Computed values

## V2O4(SeO3) (space group P2_12_12_1, orthorhombic)
derived from HSE06, and from the study of self-trapping (r2SCAN, with the carrier's self-interaction removed), with any spin-orbit correction results
theoretical band gap, with any spin-orbit shift, less the depth of the self-trapped hole's level: 1.56 eV

## Ca2RuNbO6 (space group P21/c)
r²SCAN results
volume: 11.8 Å³/atom

## Mg3BN3 (space group P63/mmc)
r²SCAN results
shear modulus: 42 GPa
Young's modulus: 110 GPa

## NaY2Al3Hf2O12 (space group I4_1/acd, tetragonal)
r²SCAN results
magnetic moment: 0.00 μB/atom

## Mn4PtB4 (space group Immm, orthorhombic)
r²SCAN results
magnetic moment: 0.00 μB/atom

## W3CrTc8Si4 (space group Pm-3m, cubic)
r²SCAN results
formation energy: -0.32 eV/atom

## YReN2 (space group Pnma)
revTPSS results
magnetic moment: 0.00 μB/atom

## La5Tl3 (space group I4/mcm, tetragonal)
r²SCAN results
largest atomic moment: 0.25 μB
magnetisation: 0.05 T
size of the spin polarisation at Fermi level: 37 %

## K2BaAu4 (space group R-3m, rhombohedral)
r²SCAN results
formation energy: -0.52 eV/atom

## Ca5Zn7Mo6O30 (space group P-1, triclinic)
r²SCAN results
volume: 16.3 Å³/atom

## KSi2 (space group P-3m1, trigonal)
r²SCAN results
volume: 25.4 Å³/atom

## CsZr3InSb4 (space group P6/mmm, hexagonal)
r2SCAN+rVV10 results
volume: 29.4 Å³/atom

## SrMgSbCl (space group P6_3mc, hexagonal)
derived from a search for surface states (r2SCAN+rVV10) results
share of the crystal's semilocal gap that the face keeps: 99 %

## Be5Sb2Te4 (space group I41/amd)
r2SCAN+rVV10 results
formation energy: -0.31 eV/atom

## Ti3Mo2Au3C4 (space group P-3m1, trigonal), rich: C
r²SCAN results
surface energy of the lowest termination of the easiest face at the C-rich limit: 0.97 J/m²
work function of the lowest termination of the easiest face at the C-rich limit: 4.94 eV

## HfGeSe3 (space group R-3, rhombohedral)
r2SCAN+D4 results
magnetic moment: 0.00 μB/atom